With DFT-PBEsol, we obtain for Pt3NiGe2Si2 (Pm) (-1.5% biaxial strain in the (001) plane) a density of states within about 0.2 eV of the Fermi level of 0.288 states/eV per atom, an energy relative to the unstrained cell of 6.082 meV/atom and a mean in-plane stress, positive in tension of -4.165 GPa.

Calculations on trigonal N3 Ta2 Zr1 (P-3m1, trigonal) with DFT-PBEsol yield a density of states within about 0.2 eV of the Fermi level of 0.388 states/eV per atom.

Calculations on orthorhombic C1 N1 Nb2 (Imm2, orthorhombic) with vdW-DF-cx yield a density of states within about 0.2 eV of the Fermi level of 0.521 states/eV per atom and a mean Fermi velocity of 3.353 10⁵ m/s.

Calculations on cubic Cu3 K1 Mn1 S4 (P-43m, cubic) with SCAN yield a density of states within about 0.2 eV of the Fermi level of 0.578 states/eV per atom, a spin polarisation near the Fermi level of 100 % and a largest spin moment on one atom of 2.996 μB.

With r2SCAN+rVV10, we obtain for hexagonal O6 Ti1 Y3 (P-62m, hexagonal) (+2% biaxial strain in the (0001) plane, other dimensions held) a density of states within about 0.2 eV of the Fermi level of 0.406 states/eV per atom, a spin polarisation near the Fermi level of 78.75 % and a largest spin moment on one atom of 0.678 μB.

With WC, we obtain for tetragonal ordered Ta0.5Nb0.5Co3 (P4/mmm, tetragonal) (+2.4% uniaxial strain along [001]) a density of states within about 0.2 eV of the Fermi level of 1.061 states/eV per atom.

With vdW-DF-C09, we obtain for hexagonal Sn (P6_3/mmc, hexagonal) (remark: doubtful) a density of states within about 0.2 eV of the Fermi level of 0.043 states/eV per atom.

Calculations on hexagonal Fe1 Ge1 Hf1 (P-62m, hexagonal) with DFT (LDA) yield a density of states within about 0.2 eV of the Fermi level of 0.754 states/eV per atom, a spin polarisation near the Fermi level of 27.07 % and a largest spin moment on one atom of 0.685 μB.

Calculations on SnMoS4 (Cm) (+1.6% uniaxial strain along [010]) with PBE+D3(BJ) yield a density of states within about 0.2 eV of the Fermi level of 0.312 states/eV per atom, an energy relative to the unstrained cell of 1.717 meV/atom and a uniaxial stress, positive in tension of 1.966 GPa.

Calculations on AgCrZrTe4 (P2/m) with DFT (r2SCAN) (remark: doubtful) yield a density of states within about 0.2 eV of the Fermi level of 0.112 states/eV per atom and a spin polarisation near the Fermi level of 46.00 %.

With DFT (LDA), we obtain for tetragonal Al4 Pt1 Rh1 (P4/mmm, tetragonal) (+4.5% uniaxial strain along [100], other dimensions held) a density of states within about 0.2 eV of the Fermi level of 0.432 states/eV per atom.

Calculations on monoclinic C3 Nb4 Ta2 (C2/m, monoclinic) (C2/m order with 50% unlike pairs) with DFT (r2SCAN) yield a density of states within about 0.2 eV of the Fermi level of 0.240 states/eV per atom.

With DFT-PBE, we obtain for rhombohedral C1 Cr1 N1 Zr1 (R3m, rhombohedral) (-1.5% biaxial strain in the (0001) plane, other dimensions held) (remark: not the ground state) a density of states within about 0.2 eV of the Fermi level of 0.580 states/eV per atom, a mean Fermi velocity of 3.005 10⁵ m/s, a spin polarisation near the Fermi level of 51.84 % and a largest spin moment on one atom of 2.013 μB.

Calculations on monoclinic Cu4 Ni1 (C2/m, monoclinic) with DFT (r2SCAN) yield a density of states within about 0.2 eV of the Fermi level of 0.411 states/eV per atom.

With DFT (r2SCAN), we obtain for PdZrP2 (P4/nmm) (on the lattice of NiZrP2) a density of states within about 0.2 eV of the Fermi level of 0.457 states/eV per atom.

With LAK, we obtain for orthorhombic C3 Si2 Sn3 (Amm2, orthorhombic) (at 9 GPa) a density of states within about 0.2 eV of the Fermi level of 0.338 states/eV per atom.